DFT results

Q: What does r2SCAN+rVV10 give for a-C0.46Si0.35B0.11N0.08 (density 2.866 g/cm³) (remark: a learned potential made the glass)?
A: The Cahill-Pohl minimum thermal conductivity at 300 K is 1.7 W/(m K), the Cahill-Pohl minimum thermal conductivity at high temperature is 2.9 W/(m K), the longitudinal speed of sound is 11.0 km/s and the transverse speed of sound is 6.63 km/s.

Task: estimate the r2SCAN+rVV10 result for a-AlSiOxNy (Al:Si = 78:22, O:N = 50:50) (remark: a learned potential made the glass).
Answer: Cahill-Pohl minimum thermal conductivity at 300 K 1.5 W/(m K), Cahill-Pohl minimum thermal conductivity at high temperature 2.2 W/(m K), longitudinal speed of sound 8.96 km/s and transverse speed of sound 5.09 km/s

Task: estimate the r2SCAN+rVV10 result for a-Si0.12Te0.82Se0.06 (remark: a learned potential made the glass; its conductivities tend to be high).
Answer: Cahill-Pohl minimum thermal conductivity at 300 K 0.23 W/(m K), Cahill-Pohl minimum thermal conductivity at high temperature 0.23 W/(m K), longitudinal speed of sound 2.16 km/s and transverse speed of sound 1.17 km/s

Task: estimate the r2SCAN+rVV10 result for amorphous Ge27Se26Te26S21 (remark: a learned potential made the glass; its conductivities tend to be high).
Answer: Cahill-Pohl minimum thermal conductivity at 300 K 0.27 W/(m K), Cahill-Pohl minimum thermal conductivity at high temperature 0.28 W/(m K), longitudinal speed of sound 2.33 km/s and transverse speed of sound 1.31 km/s

Task: estimate the r2SCAN+rVV10 result for a-In0.6Zn0.27Ga0.13O1.36 (remark: a learned potential made the glass).
Answer: Cahill-Pohl minimum thermal conductivity at 300 K 0.90 W/(m K), Cahill-Pohl minimum thermal conductivity at high temperature 1.0 W/(m K), longitudinal speed of sound 5.01 km/s and transverse speed of sound 2.50 km/s

Q: What does r2SCAN+rVV10 give for a-Ti0.74Hf0.19Ba0.07O1.93 (remark: a learned potential made the glass)?
A: The Cahill-Pohl minimum thermal conductivity at 300 K is 1.1 W/(m K), the Cahill-Pohl minimum thermal conductivity at high temperature is 1.2 W/(m K), the longitudinal speed of sound is 5.57 km/s and the transverse speed of sound is 2.91 km/s.

Task: estimate the r2SCAN+rVV10 result for a-Zr0.35Te0.65O2 (remark: a learned potential made the glass).
Answer: Cahill-Pohl minimum thermal conductivity at 300 K 0.68 W/(m K), Cahill-Pohl minimum thermal conductivity at high temperature 0.72 W/(m K), longitudinal speed of sound 3.72 km/s and transverse speed of sound 2.11 km/s

Task: estimate the r2SCAN+rVV10 result for a-Sb0.36Te0.38Se0.26 (remark: a learned potential made the glass; its conductivities tend to be high).
Answer: Cahill-Pohl minimum thermal conductivity at 300 K 0.25 W/(m K), Cahill-Pohl minimum thermal conductivity at high temperature 0.25 W/(m K), longitudinal speed of sound 2.25 km/s and transverse speed of sound 1.21 km/s

Q: What does r2SCAN+rVV10 give for amorphous Sb33Ag11S39Te17 (remark: a learned potential made the glass; its conductivities tend to be high)?
A: The Cahill-Pohl minimum thermal conductivity at 300 K is 0.30 W/(m K), the Cahill-Pohl minimum thermal conductivity at high temperature is 0.31 W/(m K), the longitudinal speed of sound is 2.51 km/s and the transverse speed of sound is 1.31 km/s.

Task: estimate the r2SCAN+rVV10 result for amorphous Si62Al38 oxynitride with 15% N (remark: a learned potential made the glass; the cells have voids).
Answer: Cahill-Pohl minimum thermal conductivity at 300 K 1.3 W/(m K), Cahill-Pohl minimum thermal conductivity at high temperature 1.6 W/(m K), longitudinal speed of sound 7.14 km/s and transverse speed of sound 4.11 km/s

Task: estimate the r2SCAN+rVV10 result for a-Si–H (95 at.% Si and 5 at.% H, density 2.381 g/cm³) (remark: a learned potential made the glass).
Answer: Cahill-Pohl minimum thermal conductivity at 300 K 1.1 W/(m K), Cahill-Pohl minimum thermal conductivity at high temperature 1.3 W/(m K), longitudinal speed of sound 7.80 km/s and transverse speed of sound 4.41 km/s

Q: What does r2SCAN+rVV10 give for a-La0.58Si0.42O1.71 (remark: a learned potential made the glass)?
A: The Cahill-Pohl minimum thermal conductivity at 300 K is 0.79 W/(m K), the Cahill-Pohl minimum thermal conductivity at high temperature is 0.87 W/(m K), the longitudinal speed of sound is 4.66 km/s and the transverse speed of sound is 2.33 km/s.